DFT results

When InAlN2 (space group R3m) is calculated with PBEsol, the lowest ω<sub>opt</sub>(Γ) (< 0 if imaginary) is 138.6 cm-1.
When ScTm (space group #187) is calculated with MACE-MPA-0 (machine-learned potential), the lowest ω<sub>opt</sub>(Γ) (< 0 if imaginary) is 108.2 cm-1.
We ran MACE-MPA-0 (machine-learned potential) on MoN<sub>2</sub>Zr<sub>3</sub> (space group #44) and found that its lowest ω<sub>opt</sub>(Γ) (< 0 if imaginary) is 97.15 cm-1.
We ran PET-OMat-S (machine-learned potential) on As<sub>2</sub>In<sub>4</sub>PSb (space group #38) and found that its lowest ω<sub>opt</sub>(Γ) (< 0 if imaginary) is 31.02 cm-1.